Computed values

* MgGeO3 (C2/m, no. 12), ion: H, by: interstitial, directions: 1: a search for hops corrected in HSE06 (with a learned potential, which alone relaxed some or all structures) lowest barrier to long-range interstitial H migration with the HSE06 hybrid functional 0.18 eV